DFT results

| Compound | Symmetry | Case | experiment | Theory | Remark | Result |
|---|---|---|---|---|---|---|
| CaPbTi2O5Se | Amm2 | - | - | r2SCAN | - | directional harmonic mean hole mass ⟨1/mh*⟩⁻¹ 0.620 mₑ |
| Al₅NP₄ | Imm2 | +1.6% strain along [010], no Poisson relaxation | - | PBE+D3 | - | directional harmonic mean hole mass ⟨1/mh*⟩⁻¹ 0.438 mₑ; E_strain 2.761 meV atom⁻¹; uniaxial tensile stress (negative in compression) 2.972 GPa |
| wurtzite cadmium selenide | - | - | hole mass = 0.6 m_e | mBJ | - | directional harmonic mean hole mass ⟨1/mh*⟩⁻¹ 0.424 mₑ |
| lead zirconate | I4/m | - | - | PBEsol+U | - | directional harmonic mean hole mass ⟨1/mh*⟩⁻¹ 1.157 mₑ |
| monoclinic zirconia | - | uniaxial strain ε = +1% along [001] | - | PBE | doubtful | directional harmonic mean hole mass ⟨1/mh*⟩⁻¹ 2.442 mₑ |
| ordered PbHf₀.₅Zr₀.₅O₃ | P4mm | biaxially strained by +2% in the (100) plane, cell otherwise fixed | - | PBEsol | doubtful | directional harmonic mean hole mass ⟨1/mh*⟩⁻¹ 0.622 mₑ |
| Si2C3 | I-4m2 | +2.4% uniaxial strain along [001], other dimensions held | - | LDA | - | directional harmonic mean hole mass ⟨1/mh*⟩⁻¹ 0.535 mₑ; E_strain 8.376 meV atom⁻¹; uniaxial tensile stress (negative in compression) 12.14 GPa |
| NbCr₃Li₂O₈ | R3̄m | - | - | revPBE | not the ground state | directional harmonic mean hole mass ⟨1/mh*⟩⁻¹ 2.124 mₑ; maximum atom-resolved spin moment 2.807 μ_B |
| Zn₇S₆Se | Imm2 | -1.5% equibiaxial strain in (001) | - | LDA | - | directional harmonic mean hole mass ⟨1/mh*⟩⁻¹ 0.410 mₑ; E_strain 2.446 meV atom⁻¹; mean in-plane stress σ∥ (positive = tensile) -1.400 GPa |
| MgGeO₂ | Pnma | - | - | rev-vdW-DF2 | - | directional harmonic mean hole mass ⟨1/mh*⟩⁻¹ 0.955 mₑ |
| Zn2NBr | Pnma | +2.4% biaxial strain in the (100) plane | - | PBE | doubtful | directional harmonic mean hole mass ⟨1/mh*⟩⁻¹ 0.799 mₑ |
| NaLaHf2O6 | Cmmm | - | - | r2SCAN | doubtful | directional harmonic mean hole mass ⟨1/mh*⟩⁻¹ 1.571 mₑ |
| gold(I) sulfate | Fddd | - | - | LDA | doubtful | directional harmonic mean hole mass ⟨1/mh*⟩⁻¹ 1.208 mₑ |
| MgZn5O6 | P3m1 | -1.5% uniaxial strain along [1-100] | - | PBEsol | - | directional harmonic mean hole mass ⟨1/mh*⟩⁻¹ 0.580 mₑ; E_strain 1.043 meV atom⁻¹; uniaxial tensile stress (negative in compression) -1.766 GPa |
| Mg₆SeSTe₄ | C222 | - | - | MS2 | doubtful | directional harmonic mean hole mass ⟨1/mh*⟩⁻¹ 0.523 mₑ |
| ZrGeSi₂O₈ | P2/m | +2% equibiaxial strain in (100) | - | r2SCAN | - | directional harmonic mean hole mass ⟨1/mh*⟩⁻¹ 1.762 mₑ |
| CsSbP2O8 | P-3 | - | - | optB88-vdW | - | directional harmonic mean hole mass ⟨1/mh*⟩⁻¹ 2.503 mₑ |
| HgClI | P-4m2 | +4.5% shear strain between [100] and [001] | - | PBEsol+D3 | doubtful | directional harmonic mean hole mass ⟨1/mh*⟩⁻¹ 0.571 mₑ |
| pyrochlore yttrium zirconate | - | biaxially strained by -2.4% in the (001) plane, cell otherwise fixed | - | r2SCAN+rVV10 | doubtful | directional harmonic mean hole mass ⟨1/mh*⟩⁻¹ 0.846 mₑ |
| ZnMg₆O₇ | R3̄m | -0.5% equibiaxial strain in (112̄0) | - | PBE | - | directional harmonic mean hole mass ⟨1/mh*⟩⁻¹ 1.792 mₑ; E_strain 0.632 meV atom⁻¹; mean in-plane stress σ∥ (positive = tensile) -1.799 GPa |
| GaInZn₃O₆ | R3m | - | - | PBEsol | - | directional harmonic mean hole mass ⟨1/mh*⟩⁻¹ 0.929 mₑ |
| Ca4PdO6 | R-3c | -2.4% biaxial strain in the (0001) plane | - | LAK | - | directional harmonic mean hole mass ⟨1/mh*⟩⁻¹ 2.032 mₑ; E_strain 10.15 meV atom⁻¹; mean in-plane stress σ∥ (positive = tensile) -5.664 GPa |
| Mg2Cd2SiGeO8 | Imm2 | - | - | PBE | - | directional harmonic mean hole mass ⟨1/mh*⟩⁻¹ 1.056 mₑ |
| Pb₃GeSSe₂Te | - | nanosheet | - | GLLB-SC | doubtful | directional harmonic mean hole mass ⟨1/mh*⟩⁻¹ 0.235 mₑ |
| Al₃BN₄ | Cmc2₁ | - | - | PBE+D3(BJ) | - | directional harmonic mean hole mass ⟨1/mh*⟩⁻¹ 0.694 mₑ |
| Al₃AsSb₂ | P3m1 | -3% equibiaxial strain in (101̄0) | - | WC | doubtful: the gap is so narrow that the bands may be inverted | directional harmonic mean hole mass ⟨1/mh*⟩⁻¹ 0.188 mₑ |
| AlGaZnO₄ | R3m | [112̄0]–[11̄00] shear strain: +3.38% | - | PBEsol | doubtful | directional harmonic mean hole mass ⟨1/mh*⟩⁻¹ 1.241 mₑ |
| Ga₃SeS₂ | C2/m | biaxially strained by +1.6% in the (010) plane, cell otherwise fixed | - | LDA | - | directional harmonic mean hole mass ⟨1/mh*⟩⁻¹ 0.319 mₑ |
| H4InNF4 | I4/mcm | - | - | LDA | - | directional harmonic mean hole mass ⟨1/mh*⟩⁻¹ 1.356 mₑ |
| Ga₂PbO₄ | Cc | +1.5% equibiaxial strain in (001) | - | GLLB-SC | doubtful | directional harmonic mean hole mass ⟨1/mh*⟩⁻¹ 2.719 mₑ |
| PbGeO₂ | P4/nmm | - | - | rev-vdW-DF2 | - | directional harmonic mean hole mass ⟨1/mh*⟩⁻¹ 1.492 mₑ |
| Pb4S3Se | C2/m | - | - | r2SCAN | doubtful | directional harmonic mean hole mass ⟨1/mh*⟩⁻¹ 0.147 mₑ |